Calculated properties

formula; space group; functional; result
Nb₅HfC₄; C2/m, monoclinic; r²SCAN; "Im ε_inter at ħω = 3 eV 15; Im ε_inter at ħω = 5 eV 11"
WVTi; Imma, orthorhombic; r²SCAN; "Im ε_inter at ħω = 0.5 eV 61; Im ε_inter at ħω = 0.75 eV 55; Im ε_inter at ħω = 1 eV 44; Im ε_inter at ħω = 1.25 eV 40; Im ε_inter at ħω = 1.5 eV 38; Im ε_inter at ħω = 2 eV 34"
GaZn₂Zr₂; C2/m, monoclinic; r²SCAN; "Im ε_inter at ħω = 0.5 eV 64; Im ε_inter at ħω = 0.75 eV 44; Im ε_inter at ħω = 1 eV 35; Im ε_inter at ħω = 1.25 eV 28; Im ε_inter at ħω = 1.5 eV 19; Im ε_inter at ħω = 2 eV 18"
Zn₃RhHf; P2₁/m, monoclinic; r²SCAN; "Im ε_inter at ħω = 0.5 eV 33; Im ε_inter at ħω = 0.75 eV 30; Im ε_inter at ħω = 1 eV 38; Im ε_inter at ħω = 1.25 eV 38; Im ε_inter at ħω = 1.5 eV 34; Im ε_inter at ħω = 2 eV 24"